crystal & space group & case & functional & calculated energy gap [eV] \\
\hline
tetragonal ScZrP₂ & P4/mmm & - & DFT-LDA & 0.00 \\
trigonal Ba₂SrSb₂ & P-3m1 & - & HSE12 & 0.92 \\
cubic Sr₂HfSnO₆ & Fm-3m & at 10 GPa & HSE & 6.35 \\
tetragonal Ti₂VPtN & P4/mmm & - & PBEsol+DMFT & 0.00 \\